DFT results

Task: estimate the MACE-MPA-0 (machine-learned potential) result for CaMgAl₄ (#216).
Answer: energy of formation -0.16 eV per atom

Q: What does r²SCAN give for Au₃Cu (#194)?
A: The density of states within about 0.2 eV of the Fermi level is 0.288 states/eV per atom and the energy relative to the Pm-3m structure is 5.63 meV/atom.

Task: estimate the PET-OMAD-S (machine-learned potential) result for NaInAs (#2).
Answer: shear modulus (Hill average) 13.78 GPa, Young's modulus (Hill average) 35.94 GPa, Poisson's ratio (Hill average) 0.303, longitudinal speed of sound in a polycrystal 3.199 km/s, transverse speed of sound in a polycrystal 1.699 km/s and elastic Debye temperature 194.2 K

Q: What does GGA-PBEsol give for HfSTe (#216)?
A: The bulk modulus is 39 GPa.